Simulation summary

Nb2Fe3Pt4 (C2/m) was studied in r²SCAN, where its field gradient Vzz (Nb) equals 1.65 ×10²¹ V/m², its field gradient's asymmetry (Nb) equals 0.74, its quadrupole coupling size (Nb) equals 12.7 MHz and its highest NQR line (Nb) equals 2.03 MHz.

Within r²SCAN, RaVS3 (Cmc21) is found to have a field gradient Vzz (Ra) of 9.04 ×10²¹ V/m², a field gradient's asymmetry (Ra) of 0.93, a field gradient Vzz (V) of 9.04 ×10²¹ V/m², a field gradient's asymmetry (V) of 0.07, a quadrupole coupling size (V) of 11.4 MHz and a highest NQR line (V) of 2.44 MHz.

TlCrBr3 (Pm-3m) was studied in r2SCAN+U+rVV10, where its field gradient Vzz (Tl) equals 0.00 ×10²¹ V/m², its field gradient Vzz (Cr) equals 0.00 ×10²¹ V/m², its field gradient Vzz (Br) equals 25.2 ×10²¹ V/m², its field gradient's asymmetry (Br) equals 0.00, its quadrupole coupling size (Br) equals 188 MHz and its highest NQR line (Br) equals 94.0 MHz.

Nb2MnCo3 (R-3m) was studied in r²SCAN, where its field gradient Vzz (Nb) equals -1.62 ×10²¹ V/m², its field gradient's asymmetry (Nb) equals 0.50, its quadrupole coupling size (Nb) equals 12.6 MHz, its highest NQR line (Nb) equals 2.05 MHz, its field gradient Vzz (Mn) equals -2.04 ×10²¹ V/m² and its field gradient's asymmetry (Mn) equals 0.09.

CePtSn (P-62m) was studied in r²SCAN, where its field gradient Vzz (Sn) equals 8.47 ×10²¹ V/m² and its field gradient's asymmetry (Sn) equals 0.01.

Within r²SCAN, Mg3Sb (I4/mmm) is found to have a field gradient Vzz (Sb) of 2.93 ×10²¹ V/m², a field gradient's asymmetry (Sb) of 0.00, a quadrupole coupling size (Sb) of 38.4 MHz and a highest NQR line (Sb) of 11.5 MHz.

Within r²SCAN, Sc3CoGa3Sn2 (P-62m) is found to have a field gradient Vzz (Sn) of -13.9 ×10²¹ V/m² and a field gradient's asymmetry (Sn) of 0.00.

Ag5TeO6 (C2/m) was studied in r²SCAN, where its field gradient Vzz (Te) equals -5.88 ×10²¹ V/m² and its field gradient's asymmetry (Te) equals 0.29.

Within r2SCAN+U+rVV10, Na6NiI8 (Fm-3m) is found to have a field gradient Vzz (Na) of 0.196 ×10²¹ V/m², a field gradient's asymmetry (Na) of 0.66, a quadrupole coupling size (Na) of 0.493 MHz, a highest NQR line (Na) of 0.264 MHz, a field gradient Vzz (Ni) of -0.027 ×10²¹ V/m² and a field gradient's asymmetry (Ni) of 0.00.

Sr5Sb3 (P63/mcm) was studied in r2SCAN+rVV10, where its field gradient Vzz (Sb) equals 4.93 ×10²¹ V/m², its field gradient's asymmetry (Sb) equals 0.92, its quadrupole coupling size (Sb) equals 64.7 MHz and its highest NQR line (Sb) equals 17.3 MHz.

Within r2SCAN+rVV10, Ca3Th2HfAs6 (C2/m) is found to have a field gradient Vzz (Th) of 4.20 ×10²¹ V/m², a field gradient's asymmetry (Th) of 0.12, a quadrupole coupling size (Th) of 316 MHz, a highest NQR line (Th) of 94.4 MHz, a field gradient Vzz (Hf) of -0.71 ×10²¹ V/m² and a field gradient's asymmetry (Hf) of 0.55.

Within r²SCAN, YScZr2Sb2 (I4mm) is found to have a field gradient Vzz (Zr) of -1.40 ×10²¹ V/m², a field gradient's asymmetry (Zr) of 0.97, a quadrupole coupling size (Zr) of 5.96 MHz and a highest NQR line (Zr) of 1.59 MHz.

Within r²SCAN, Ca2Pd4Ga5 (Fmmm) is found to have a field gradient Vzz (Ca) of 3.79 ×10²¹ V/m², a field gradient's asymmetry (Ca) of 0.13, a quadrupole coupling size (Ca) of 3.73 MHz, a highest NQR line (Ca) of 0.799 MHz, a field gradient Vzz (Pd) of -2.23 ×10²¹ V/m² and a field gradient's asymmetry (Pd) of 0.99.

RbReCl6 (R-3) was studied in r2SCAN+rVV10, where its field gradient Vzz (Rb) equals -1.12 ×10²¹ V/m², its field gradient's asymmetry (Rb) equals 0.00, its quadrupole coupling size (Rb) equals 3.60 MHz, its highest NQR line (Rb) equals 1.80 MHz, its field gradient Vzz (Re) equals -11.1 ×10²¹ V/m² and its field gradient's asymmetry (Re) equals 0.00.

BaB4O7 (Pmn21) was studied in r²SCAN, where its field gradient Vzz (Ba) equals -6.21 ×10²¹ V/m², its field gradient's asymmetry (Ba) equals 0.47, its quadrupole coupling size (Ba) equals 35.4 MHz and its highest NQR line (Ba) equals 18.4 MHz.

Within r²SCAN, LaP2 (P21/c) is found to have a field gradient Vzz (La) of -6.96 ×10²¹ V/m², a field gradient's asymmetry (La) of 1, a quadrupole coupling size (La) of 34.7 MHz and a highest NQR line (La) of 6.63 MHz.